formula; space group; system; method; remark; result
CaCN2; R-3m, #166; (01-12) facet, outermost layer N, subsurface CaC; r²SCAN; -; surface energy 0.49 J/m2
Na4CdU3N8; R-3m; U on Cd's site; r2SCAN with HSE06 band edges; Its formation energy is below zero at every Fermi level, so either the crystal takes up this defect in bulk, or a competing phase that would limit it isn't listed; "unpaired electrons (charge +4) 0.00; unpaired electrons (charge +3) 1; unpaired electrons (charge +2) 0.00; unpaired electrons (charge +1) 3; unpaired electrons (charge 0) 2"
Ta2FeO6; P42/mnm, #136; (1 1 0) facet, outermost layer 2 O, subsurface O, from the bulk band edges; r2SCAN+U; -; ionization energy 6.51 eV
HfSiO4; I41/amd; Al on Si's site next to N on O's site; HSE06; the host may rearrange around Al_Si–N_O(+2); "transition level above valence band (+3/+2) 2.02 eV; transition level below conduction band (+3/+2) 5.22 eV; transition level above valence band (+2/-1) 2.23 eV; transition level below conduction band (+2/-1) 5.01 eV"
gamma-BaP2O6; -; (1 0 -1) facet, outermost layer 2 O, subsurface O; r²SCAN; -; surface energy 0.64 J/m2
monoclinic ZrO2; P21/c; Cl on O's site next to a vacancy of O; r²SCAN; "Cl_O–v_O(+5) may not be converged; the host may rearrange around Cl_O(+3)"; binding energy (positive if they attract) (Cl_O(+3) + v_O(+2) → Cl_O–v_O(+5)) -0.25 eV
SnTlPS4; Pna21, #33; (1 0 0) facet, outermost layer S, subsurface S and Tl, from the bulk band edges; HSE06; -; electron affinity 3.37 eV
Zn3TeS2; Cc, #9; substitutional Li on the Zn site, at (0.04, 0.24, 0.5), Wyckoff 4a; r2SCAN with HSE06 band edges; further charges may be stable; zero phonon line (electron capture at charge 0) 2.12 eV
LaGe5; Immm, #71; (0 1 1) facet, outermost layer Ge, subsurface Ge and Ge and, on the other side, outermost layer Ge, subsurface La; r²SCAN; -; "mean surface energy 0.85 J/m²; mean tensile surface stress averaged over directions 1.3 N/m"
r-BS; R-3m; B vacancy; r2SCAN+rVV10 with HSE06 band edges; further charges may be stable; "unpaired electrons (charge -1) 0.00; unpaired electrons (charge -2) 1"
V6C2N; P-31m, #162; (0001) facet, outermost layer a half-occupied layer of N, subsurface 3 V; r²SCAN; -; tensile surface stress averaged over directions 1.0 N/m
Zn3IrCa; P4/nmm, #129; (0 0 1) facet, outermost layer Zn, subsurface Ir; r²SCAN; -; work function 3.94 eV
Sn2Cu5Te7; C2, #5; (0 0 1) facet, outermost layer a half-occupied layer of Cu, subsurface Te; r2SCAN+rVV10; -; work function 5.05 eV
MgSeO3; Pnma, #62; O vacancy, crystallographic site 8d, x/a = 0.18, y/b = 0.08, z/c = 0.36; HSE06; -; "transition level above valence band (+2/+1) 1.40 eV; transition level below conduction band (+2/+1) 4.21 eV; transition level above valence band (+1/0) 1.97 eV; transition level below conduction band (+1/0) 3.64 eV"
CaAlO4B; Ccc2, #37; Al-on-B antisite; r2SCAN with HSE06 band edges; -; emission width at 300 K (electron capture at charge +1) 0.79 eV
Al2O3; C2/m, #12; Ni interstitial migration, θ-phase, 2+ charge state, unpaired electrons: 2; r²SCAN; -; "migration barrier (along [0 1 0]) 0.58 eV; upper bound on the migration barrier (within the (2 0 -1) plane) 1.15 eV; upper bound on the migration barrier (in all three dimensions) 1.39 eV"
AlSbP (P content 36.4%); F-43m, #216; randomly substituted solid solution; r2SCAN+rVV10; -; "mixing energy 49.6 meV/atom; interaction parameter 0.429 eV per shared site; density 3.75 g/cm³; volume above Vegard's law -0.5 %"
LaGeBO5 stillwellite; P31, #144; Ge-on-B antisite; r2SCAN with HSE06 band edges; further charges may be stable; "transition level above valence band (+1/-1) 3.75 eV; transition level below conduction band (+1/-1) 2.34 eV"
PtTm2; Pnma, #62; (0 1 0) facet, outermost layer PtTm2, subsurface PtTm2; r²SCAN; -; work function 3.26 eV
IrMnLaGe2; I-4m2, #119; (1 0 3) facet, outermost layer Ir, subsurface Ge; r²SCAN; -; work function 4.11 eV
ordered Cd0.5Zn0.5Te; Cm, #8; Te-on-Cd antisite, at (0.24, 0, 0.74), Wyckoff 2a; r2SCAN+rVV10 with HSE06 band edges; further charges may be stable; emission width at 300 K (hole capture at charge -2) 0.29 eV
Ta3Zn2N; P4132; (110) surface, ending in 2 Ta over 2 Zn; r²SCAN; -; outer atoms move out from slab middle (Ta) -0.17 Å
C5H8NO8PSr2; P-1, #2; -; r2SCAN+rVV10; -; "layer thickness between outermost nuclei 10.43 Å; layer spacing in the crystal 10.92 Å; shortest contact between layers 1.80 Å"
Mg2AsN3; Cmc21, #36; As interstitial, at the chemical potentials of the host's decomposition phases; r2SCAN with HSE06 band edges; further charges may be stable; formation energy with Fermi level in mid gap 6.48 eV
ZnCd2Se2S; Cmc21, #36; substitutional In on the Cd site, under the most favorable growth conditions for the defect; r2SCAN+rVV10 with HSE06 band edges; -; formation energy with Fermi level in mid gap -0.25 eV
Sc2CaS4; Pnma, #62; Ca-on-Sc antisite, direct coordinates 0.06 0.25 0.39, Wyckoff symbol 4c; r2SCAN with HSE06 band edges; further charges may be stable; "unpaired electrons (charge 0) 1; unpaired electrons (charge -1) 0.00"
zircon-type ZrSiO4; -; Y-vacancy pair (Y(Zr)–V(O)); r²SCAN; -; "binding energy (positive if they attract) (Y_Zr(-1) + v_O(+2) → Y_Zr–v_O(+1)) 0.89 eV; binding energy (positive if they attract) (Y_Zr(-1) + v_O(0) → Y_Zr–v_O(-1)) 0.27 eV"
WCa3O6; R-3, #148; (21-34) facet, outermost layer Ca, subsurface CaO3, from the bulk band edges; HSE06; -; ionization energy 6.34 eV
Ag3NSeO3; R3c, #161; (10-11) facet, outermost layer a half-occupied layer of O, subsurface O and Ag, from the bulk band edges; HSE06; -; ionization energy 6.39 eV
CaBaSiS4; P21/m, #11; (0 1 0) facet, outermost layer a half-occupied layer of S, subsurface BaCaSiS2, from the bulk band edges; HSE06; -; electron affinity 3.00 eV
BaWTeO5F2; P21/c; O vacancy, site 4e at 0.29 0.51 0.41; r2SCAN with HSE06 band edges; further charges may be stable; "zero phonon line (electron capture at charge +1) 2.33 eV; relaxation energy (electron capture at charge +1) 1.36 eV; mean phonon energy (electron capture at charge +1) 47 meV; lower bound on the Huang Rhys factor (electron capture at charge +1) 28.9; classical barrier to nonradiative capture (electron capture at charge +1) 0.17 eV; emission peak if radiative (electron capture at charge +1) 0.96 eV"
Heusler Rh2CuSn; Fm-3m; (110) surface, ending in Rh2CuSn over Rh2CuSn; r²SCAN; -; surface energy 1.72 J/m2